Within DFT (PBEsol), Mg substituting for Sc in ScRh3C [Pm-3m] (1 in 8) (remark: doubtful: the moment doesn't fit the electron count, so bands are partly filled on this k-mesh) is found to have a total magnetic moment per cell of 0.724 Bohr magnetons and a maximum local spin moment of 0.032 Bohr magnetons.

Within mTASK, Al-site In (site 2 of 4) in trigonal NiCu5Al4 [P3m1, #156] (dopant: In, 8.33%) (remark: doubtful) is found to have a total magnetic moment per cell of 1.85 Bohr magnetons.

Within DFT (PBEsol), a neutral Si interstitial in rhombohedral Co3Al3Si [R-3m, #166] (28-site supercell) (remark: doubtful) is found to have a total magnetic moment per cell of 0.000 Bohr magnetons.

Nb-site Re in trigonal Ba3SrNb2O9 [P-3m1, #164] (dopant: Re, 25%) was studied in MGGAC, where its total magnetic moment per cell equals 2.046 Bohr magnetons and its maximum local spin moment equals 1.468 Bohr magnetons.

Within OFR2, Nb-site Zr in monoclinic YNbO4 [P2/c, #13] (substitution level 1/4) is found to have a total magnetic moment per cell of 1 Bohr magnetons and a maximum local spin moment of 0.197 Bohr magnetons.

Neutral antisite Ta on the Al sublattice in tetragonal TaFe2Al [P4/mmm, #123] (32-site supercell) was studied in B1WC (remark: doubtful: the moment doesn't fit the electron count, so bands are partly filled on this k-mesh), where its total magnetic moment per cell equals 1.75 Bohr magnetons and its maximum local spin moment equals 0.270 Bohr magnetons.

Se-site Sb (next to 4 Mg) in rhombohedral Mg3Zn4S5Se2 [R3m, #160] (substitution level 1/6) was studied in DFT (PBEsol) (remark: doubtful: the moment doesn't fit the electron count, so bands are partly filled on this k-mesh), where its total magnetic moment per cell equals 0.750 Bohr magnetons and its maximum local spin moment equals 0.244 Bohr magnetons.

A neutral Zn vacancy (site 2 of 2) in Mg3CdZn2S6 [R3m] (48-atom cell) was studied in r²SCAN+rVV10, where its total magnetic moment per cell equals 1.914 Bohr magnetons and its maximum local spin moment equals 0.420 Bohr magnetons.

Co substituting for Fe in RbFe2Te3 [C2221] (1 in 8) was studied in HSE06 hybrid DFT, where its total magnetic moment per cell equals 1 Bohr magnetons and its maximum local spin moment equals 3.621 Bohr magnetons.

Within r2SCAN meta-GGA, Zr-site Ru in reidite (ZrSiO4) [I4_1/a, #88] (substitution level 1/4) is found to have a total magnetic moment per cell of 2 Bohr magnetons.

Neutral Cu at an interstitial site in orthorhombic CrAs2 [Pnn2, #34] (36-site supercell) was studied in r2SCAN meta-GGA (remark: doubtful), where its total magnetic moment per cell equals 0.434 Bohr magnetons and its maximum local spin moment equals 2.644 Bohr magnetons.

Within r²SCAN+D3(BJ), a neutral Zn vacancy in orthorhombic ZnP2O4H4 [Pmma, #51] (44-site supercell) is found to have a total magnetic moment per cell of 2 Bohr magnetons and a maximum local spin moment of 0.315 Bohr magnetons.

Ni substituting for Fe in L12 Fe3Pt [Pm-3m] (1 in 24) was studied in DFT (PBEsol) (remark: doubtful), where its total magnetic moment per cell equals 63.27 Bohr magnetons.

Within DFT (PBEsol), S-site P (site 2 of 3) in hexagonal La3CuGeS7 [P6_3, #173] (substitution level 1/14) (remark: doubtful: the moment doesn't fit the electron count, so bands are partly filled on this k-mesh) is found to have a total magnetic moment per cell of 0.724 Bohr magnetons and a maximum local spin moment of 0.178 Bohr magnetons.

Pb-site Sb in cheremnykhite (Pb3Zn3V2TeO14) (substitution level 1/6) was studied in r²SCAN+rVV10, where its total magnetic moment per cell equals 1 Bohr magnetons and its maximum local spin moment equals 0.147 Bohr magnetons.

Neutral antisite As on the Mn sublattice in monoclinic H2MnAsO5 [C2/c, #15] (36-site supercell) was studied in DFT-LDA (remark: not the ground state), where its total magnetic moment per cell equals 12 Bohr magnetons and its maximum local spin moment equals 3.529 Bohr magnetons.

Within r2SCAN meta-GGA, a neutral U vacancy in NaCl-type UAs (32-site supercell) (remark: doubtful) is found to have a total magnetic moment per cell of 36.4 Bohr magnetons.

O-site F (site 1 of 3) in triclinic CuB2SnO6 [P-1, #2] (substitution level 1/18) was studied in r2SCAN meta-GGA, where its total magnetic moment per cell equals 2 Bohr magnetons and its maximum local spin moment equals 0.548 Bohr magnetons.

O-site C (3-fold site) in M-YTaO4 (dopant: C, 3.12%) was studied in BEEF-vdW, where its total magnetic moment per cell equals 2 Bohr magnetons and its maximum local spin moment equals 0.685 Bohr magnetons.

Li-site Pb (8-fold site) in cubic Li9NS3 [Pm-3m, #221] (substitution level 1/36) was studied in DFT (PBEsol) (remark: doubtful: the moment doesn't fit the electron count, so bands are partly filled on this k-mesh), where its total magnetic moment per cell equals 0.852 Bohr magnetons and its maximum local spin moment equals 0.054 Bohr magnetons.

Hf substituting for Zn (site 2 of 2) in 4H-ZnS [P63mc] (1 in 16) was studied in TM (remark: doubtful: the moment doesn't fit the electron count, so bands are partly filled on this k-mesh), where its total magnetic moment per cell equals 1.889 Bohr magnetons and its maximum local spin moment equals 0.884 Bohr magnetons.

Zn-site Sb in rhombohedral KZn2BO3Br2 [R32, #155] (substitution level 1/14) was studied in vdW-DF2, where its total magnetic moment per cell equals 1.004 Bohr magnetons and its maximum local spin moment equals 0.279 Bohr magnetons.

Cd substituting for Al in CsAlSe2 [Ama2] (1 in 8) was studied in DFT (PBEsol), where its total magnetic moment per cell equals 0.981 Bohr magnetons and its maximum local spin moment equals 0.082 Bohr magnetons.

Neutral Cu at an interstitial site in monoclinic CaMgF4 [C2/c, #15] (24-site supercell) was studied in DFT (PBEsol), where its total magnetic moment per cell equals 0.960 Bohr magnetons and its maximum local spin moment equals 0.163 Bohr magnetons.

Within SCAN, Ni-site Au in hexagonal perovskite BaNiO3 (substitution level 1/6) is found to have a total magnetic moment per cell of 1 Bohr magnetons and a maximum local spin moment of 0.563 Bohr magnetons.

Cr substituting for Cd in CdSe [Fm-3m] (1 in 27) was studied in AK13 (remark: doubtful: the moment doesn't fit the electron count, so bands are partly filled on this k-mesh), where its total magnetic moment per cell equals 3.338 Bohr magnetons and its maximum local spin moment equals 3.395 Bohr magnetons.

Within HSE06 hybrid DFT, Ti-site Au in cubic SrTiO3 [Pm-3m, #221] (dopant: Au, 12.5%) (remark: doubtful) is found to have a total magnetic moment per cell of 0.250 Bohr magnetons and a maximum local spin moment of 0.139 Bohr magnetons.

Within HSE06 hybrid DFT, neutral antisite P on the S sublattice (site 2 of 3) in a sheet of AgP2VS6 (20-site supercell) (remark: not the ground state) is found to have a total magnetic moment per cell of 3 Bohr magnetons and a maximum local spin moment of 1.891 Bohr magnetons.

C-site P in cubic Mn3SnC [Pm-3m, #221] (substitution level 1/8) was studied in r2SCAN meta-GGA (remark: doubtful), where its total magnetic moment per cell equals 88.01 Bohr magnetons.

Within r²SCAN+D3(BJ)-ATM, Cd substituting for Cu in Cu2ZnI4 [I-42m] (1 in 10) is found to have a total magnetic moment per cell of 1 Bohr magnetons and a maximum local spin moment of 0.389 Bohr magnetons.

A neutral Cu vacancy in monoclinic KH3Cu2Se2O10 [C2/m, #12] (36-site supercell) was studied in r2SCAN meta-GGA, where its total magnetic moment per cell equals 1 Bohr magnetons and its maximum local spin moment equals 0.745 Bohr magnetons.

Within r²SCAN-L, O-site P in alpha-BeO (dopant: P, 4.17%) is found to have a total magnetic moment per cell of 1 Bohr magnetons and a maximum local spin moment of 0.321 Bohr magnetons.